Q: What does BEEF-vdW on rescaled rev-vdW-DF2 geometries give for As in place of one Rh atom 0.5 Å below the Si-terminated MnP-type RhSi(011) surface (axes b < a < c, As relaxes off the site) (remark: the same calculation in rev-vdW-DF2 missed its lab check on pure metals; metastable, as the impurity lies lower away from the site; reference state: a whole plane shifted sideways, so it may depend on the slab's size)?
A: The segregation energy (from the like site 3.3 Å deep, negative if this site is favored) is -1.43 eV.

Task: estimate the r²SCAN (VASP) result for Tl_Si at the ISF on the (111) plane in Si in Fd-3m (defect charge of -1) (remark: not checked against measurements).
Answer: segregation energy (on the site nearest the fault plane, negative if bound) -0.120 eV

Task: estimate the RPBE on r²SCAN geometries result for Ni on Mo's site at the top of the slip by 1/2[11-1] on (112) in Mo in Im-3m (remark: not checked against measurements).
Answer: segregation energy (on the site nearest the fault plane, negative if bound) -0.828 eV

Task: estimate the RPBE on rescaled rev-vdW-DF2 geometries result for Mo_Ni in δ-Ni2Si(100) (Ni-terminated, 0.7 Å below the surface) (axes chosen so that b < a < c) (remark: the same calculation in rev-vdW-DF2 missed its lab check on pure metals).
Answer: segregation energy (from the like site 3.8 Å deep, negative if this site is favored) 0.55 eV

Task: estimate the PBEsol on r²SCAN geometries result for the rhodium vacancy at the unstable stacking fault (USF) on (111) for a slip vector of 1/6[11-2] in Rh in Fm-3m (remark: not checked against measurements).
Answer: segregation energy (on the site nearest the fault plane, negative if bound) -0.162 eV

Task: estimate the r²SCAN result for Ga_Pt at the ISF on the (111) plane in Pt in Fm-3m (remark: not checked against measurements).
Answer: segregation energy (on the site nearest the fault plane, negative if bound) -0.001 eV and segregation energy (on the lowest site near the fault, negative if bound) -0.033 eV

Task: estimate the r²SCAN (VASP) result for substitutional S on the Si site at the (4,4) quadruple Shockley stacking fault on the (0001) plane in SiC in P6_3mc (4H stacking, Zhdanov indices ordered towards the Si face, total charge 0 e) (remark: not checked against measurements; a lower structure may be missing).
Answer: segregation energy (on the site nearest the fault plane, negative if bound, from the bulk's cubic site) -0.011 eV and segregation energy (on the lowest site near the fault, negative if bound, from the bulk's cubic site) -0.125 eV

Task: estimate the r²SCAN result for Sc solute atom at an B lattice site, coherent TB on (111), in BN in F-43m (rotation twin, q = 0) (remark: not checked against measurements).
Answer: segregation energy (on the site nearest the fault plane, negative if bound) -0.124 eV, segregation energy (on the lowest site near the fault, negative if bound) -0.576 eV and change in the fault energy per 1% of sites (estimated for a dilute random solution) -13.3 mJ/m²